Calculated properties

With PET-OMat-S (machine-learned potential), we obtain for AlGa₂PSb₂ (Imm2) (remark: without LO-TO splitting) a highest Γ-point phonon frequency of 365 cm^-1. With AM05, we obtain for H₆NiSr (R3̄m) a hole conductivity effective mass (directional harmonic mean) of 0.530 m₀, a G_VRH of 23.95 GPa, a Hill-averaged Young's modulus of 59.29 GPa, an elastic stiffness constant C11 of 77.61 GPa and an elastic stiffness constant C12 of 18.02 GPa. With LAK, we obtain for Nb₂ScZn₆ (P6/mmm) (remark: doubtful: it includes the strain energy of another functional's geometry) a heat of formation of -0.15 eV per atom. With r2SCAN+SOC, we obtain for Ca4AuGa (P4/mmm) (on the lattice of Sr4AuGa) an electronic DOS in a window of about ±0.2 eV centered on the Fermi energy of 0.728 states/eV per atom. With HSE06, we obtain for Cu₂LaLuO₂Se₂ (P4mm) a calculated minimum direct band gap of 2.129 eV. With SevenNet-0+D3(BJ) (machine-learned potential), we obtain for F₆NO₂Ru (Cmmm) (P = 4.5 GPa) an average volume per atom of 12.1 Å3/atom. With mBJ, we obtain for Al₂N₃Sc (I4̄m2) an electron effective mass of 0.59 m₀. With HSE06, we obtain for Ba₆S₆Se₂Zr (Fm3̄m) a calculated band gap of 3.11 eV. With PET-OMAD-S (machine-learned potential), we obtain for Ga₄N₂PSb (R3m) an elastic stiffness constant C11 of 127.7 GPa, an elastic stiffness constant C12 of 70.56 GPa, an elastic stiffness constant C13 of 36.12 GPa, an elastic stiffness constant C33 of 143.9 GPa and an elastic stiffness constant C44 of -18.63 GPa. With r2SCAN, we obtain for ordered Sc₀.₂₅Ga₀.₂₅Al₀.₅N (Pmm2) (+2% (001) biaxial strain, out-of-plane dimension fixed) (remark: without LO-TO splitting) a highest Γ-point phonon frequency of 693 cm^-1. Calculations on Na2AcYS4 (P2/m) with MS0 yield a heat of formation of -2.00 eV per atom. Calculations on KMgCuS2 (P2/c) (+3% shear strain between [001] and [010]) with HSE06 yield a calculated minimum direct band gap of 3.687 eV. Calculations on As₄SnY₃ (Pm3̄m) with HSE06 yield a calculated band gap of 0.00 eV. Calculations on ReRh₂ (Cmcm) ((010) biaxial strain, ε = -1%) with HSE06 yield an electronic DOS in a window of about ±0.2 eV centered on the Fermi energy of 0.438 states/eV per atom, a strain energy E_s of 6.285 meV atom⁻¹ and a mean in-plane stress σ_∥ (positive = tensile) of -7.543 GPa. Calculations on Al₅GaSb₆ (P3m1) with PBEsol yield an average volume per atom of 29.1 Å3/atom. With r2SCAN, we obtain for AsRuTa (F4̄3m) ((111) biaxial strain, ε = -1.5%) an average volume per atom of 17.2 Å3/atom. With mBEEF, we obtain for HfLaP₂ (R3̄m) an average volume per atom of 21.6 Å3/atom. With LDA, we obtain for antiperovskite BiMg₃N a lowest Γ-point phonon frequency excluding acoustic modes (imaginary reported as negative) of 142.8 cm^-1. Calculations on La4TeSe3At4 (Cm) with rVV10 yield an electron effective mass of 2.36 m₀. Calculations on AgAlSe₄Si (I4̄) (under uniaxial strain of +2% in the [001] direction) with PET-OMAD-S (machine-learned potential) yield a strain energy E_s of 1.050 meV atom⁻¹ and a uniaxial stress (+ tensile, − compressive) of 0.734 GPa. Calculations on ordered BeSe₀.₅Te₀.₅ (I4̄2d) ((100) biaxial strain, ε = +2.25%) with PBEsol (remark: without LO-TO splitting) yield a highest Γ-point phonon frequency of 558 cm^-1. Calculations on B₂La₂NiPdRh₄ (I4/mmm) (+3% strain along [001], no Poisson relaxation) with MACE-MPA-0 (machine-learned potential) yield a lowest Γ-point phonon frequency excluding acoustic modes (imaginary reported as negative) of -27.59 cm^-1. Calculations on AgAu₄Zr (F4̄3m) (with the lattice vectors of ZrAgCu₄) with HSE06 yield a lowest Γ-point phonon frequency excluding acoustic modes (imaginary reported as negative) of -70.78 cm^-1. Calculations on BaLa3Pd (Pm-3m) with LAK yield an electronic DOS in a window of about ±0.2 eV centered on the Fermi energy of 2.153 states/eV per atom.